DFT results

Formula  Symmetry  Method  Remark  ΔE<sub>mix</sub> vs. I-4 MgBeSn<sub>2</sub>P<sub>4</sub> and I-4 MgBePb<sub>2</sub>P<sub>4</sub> [meV/atom]
tetragonal MgBeSnPbP<sub>4</sub>  I-4  LDA  doubtful: it includes the strain energy of another functional's geometry  5.939